bare Mo(110) versus amorphous SiO2 with 4.1 OH per nm², initial uptake of triisobutylaluminium with no inhibitor, precursor at 10 Pa by transition-state theory on r²SCAN+rVV10 (no better than guessing on published processes) (remark: this method missed its lab check on sticking probabilities; first steps on ideal surfaces, not a film's selectivity; one patch of a glass that a learned potential made; the slab has a lower form; this approach missed its lab check on selectivity; uptake on Mo(110) may be too high) -> log10 of the uptake rate ratio of Mo(110) to SiO₂ at 150 °C 0.0, log10 of the uptake rate ratio of Mo(110) to SiO₂ at 250 °C 0.0, log10 of the uptake rate ratio of Mo(110) to SiO₂ at 350 °C 0.0